First-principles data

Within GW (G0W0@r2SCAN), Sr2GaTaO6 [I4/m] is found to have a calculated band-gap energy of 6.32 eV.
SnSe:Na (N_Na = 10^18.25 cm⁻³, T_growth = 320 °C, anion share = 1) was studied in HSE (33% exact exchange), where its EA − EV equals 0.00300 eV.
Within HSE, magnesium cyanamide [P6₃/mmc, no. 194] is found to have a calculated band-gap energy of 4.97 eV.
Ba in 6 nm of Ga23In13N36 was studied in HSE06 multiphonon and radiative capture coefficients in Shockley-Read-Hall statistics, where its log10 of the nonradiative SRH lifetime equals -8.53 s.
Within r²SCAN, Ca1 H5 La1 [R3m, no. 160] is found to have a ρ_calc of 3.60 g/cc and an atomization energy per atom of 3.19 eV/atom.
Within r²SCAN, Ca1 Ge1 Pt1 Y1 [Amm2, no. 38] is found to have a V/N of 23.2 Å³ per atom.
Within r2SCAN+D4, Cu2 Hf1 Te4 Zn1 [I-42m, no. 121] is found to have a V/N of 28.2 Å³ per atom.
Within an optimally tuned hybrid with spin-orbit coupling, I1 Li3 O1 [Pm-3m, no. 221] is found to have a calculated band-gap energy of 6.11 eV.
Within r2SCAN+rVV10, Ba1 Pt1 [Pm-3m, no. 221] is found to have a net magnetic moment μ of 0.00 μ_B/atom.
AlN: AlN with 2 B and 1 Si added, and 2 Al removed, in charge state +2, structure 5457f5 was studied in r²SCAN, where its E − E_initial equals -0.55 eV.
Ir on BO2-ended BaZrO3 at −2% strain, with Ti in its skin was studied in our DFT code (LDA), where its dead-layer EOT equals 0.435 Å of SiO₂ and its ideal work of separation equals 3.86 J/m^2.
the TiN metal gate on 1.8 nm HfO₂ over 0.4 nm SiO₂ (cap plane: 1 Al, oxygen plane: 2 N, contact plane: 4 Hf) was studied in VASP (PBE), where its VGS(th) equals -0.213 V, its Qch/q equals 19.9 10¹²/cm² and its effective work function equals 3.98 eV.
Within r2SCAN+rVV10, Ag1 Cd4 [P-3m1, no. 164] is found to have a calculated band-gap energy of 0.00 eV.
Within GGA-PBE, Ba1 Pd1 [Pm-3m, no. 221] is found to have a net magnetic moment μ of 0.00 μ_B/atom.
The (111) surface plane of B-tantalum pentoxide was studied in r²SCAN, where its E_surf equals 1.01 J/m^2.
Within r²SCAN, KSiBO4 [P312] is found to have a formation energy per atom of -2.70 eV/atom.
Within r²SCAN, Co1 Fe1 Si2 Y1 [I-4m2, no. 119] is found to have a maximum on-site magnetic moment of 0.80 μ_B, a μ_0M_s of 0.04 T and an absolute spin polarisation at the Fermi level of 11 %.
The (001) surface of LaIrZnGeSb [P4/nmm] (another cut) was studied in r²SCAN, where its E_surf equals 1.04 J/m^2.
GaN: GaN with 2 Ga and 1 Mg added, in charge state +2, structure 6f75db was studied in our DFT code (PBEsol), where its E − E_initial equals 0.00 eV.
ordered TcAlGe₀.₅Si₀.₅ [P4mm, no. 99] was studied in r²SCAN, where its calculated band-gap energy equals 0.67 eV.
Within HSE (32% exact exchange), the Se dopant in Al₃₀Ga₁₆B₂N₄₈ under an applied strain of −1% is found to have an energy above the strain-free binary end members of 99 meV per cation.
Within r²SCAN, RbN3 [R-3m] is found to have a V/N of 23.6 Å³ per atom.
The (11-21) surface plane of Dy1 Ni1 Zn1 [P-62m, no. 189] was studied in r²SCAN, where its adsorption energy of intact CH₄ (r²SCAN) equals -0.22 eV.
F|Si4|H at +1.5% strain with 17×10¹² holes per cm² was studied in Quantum ESPRESSO (PBE, charged gate), where its Stark-effect gap shift ΔEg equals 27 meV and its capacitance equivalent thickness equals 1.78 nm.